Computed values

| crystal | method | remark | dielectric layer mass density [g/cm^3] | optical dielectric constant of the insulator |
|---|---|---|---|---|
| film of a-Ga$_{0.7}$Ti$_{0.3}$O$_{1.65}$ on InGaAs$_2$ | DFT-r2SCAN | a learned potential made the glass; this method failed its lab check | 4.317 | 3.647 |
| amorphous Al0.6Nd0.4O1.09N0.27 on GaN | DFT-r2SCAN | a learned potential made the glass | 4.773 | 3.656 |